Simulation summary

[LAK on r2SCAN geometries] amorphous In-Zn oxide (In:Zn = 1:2), O atom (bonded to 3 In and 1 Zn; 3.17 Å from the defect) at an O vacancy (charge 0; the missing O was bonded to 2 In and 2 Zn; nearest metals In at 1.5 Å, Zn at 1.9 Å, Zn at 2.4 Å, In at 2.5 Å and Zn at 2.9 Å) (remark: such values missed their lab check; a learned potential made the glass; includes a lasting rearrangement of the glass): oxygen-17 quadrupolar coupling C_Q = -3.42 MHz